Simulation summary

Q: What does RPBE on r2SCAN geometries give for Au solute in MoP (P-6m2) (element-rich limits at μi = μi(pure element) or where a vacancy formation energy reaches zero, other compounds neglected) (remark: the same calculation in r2SCAN missed its lab check; this route is in doubt)?
A: The equilibrium activation energy Q for diffusion via Mo vacancies in the Mo-rich limit, measured from its lowest-energy site is 6.85 eV and the equilibrium Ea for Mo-vacancy-assisted diffusion from the ground-state site, P-rich is 4.21 eV.

Task: estimate the RPBE on r2SCAN geometries result for Cr solute in MoN (Pnma) (element-rich limits at μi = μi(pure element) or where a vacancy formation energy reaches zero, other compounds neglected) (remark: the same calculation in r2SCAN missed its lab check; the perfect host can distort, which makes this less sure; this route is in doubt).
Answer: equilibrium activation energy Q for diffusion via Mo vacancies in the Mo-rich limit, measured from its lowest-energy site 2.76 eV and equilibrium Ea for Mo-vacancy-assisted diffusion from the ground-state site, N-rich 2.32 eV

Q: What does optB86b-vdW on r2SCAN geometries give for Zr solute in Mo2C (Pbcn) (element-rich limits at μi = μi(pure element) or where a vacancy formation energy reaches zero, other compounds neglected) (remark: the same calculation in r2SCAN missed its lab check)?
A: The equilibrium activation energy Q for diffusion via Mo vacancies in the Mo-rich limit, measured from its lowest-energy site is 5.31 eV and the equilibrium Ea for Mo-vacancy-assisted diffusion from the ground-state site, C-rich is 5.03 eV.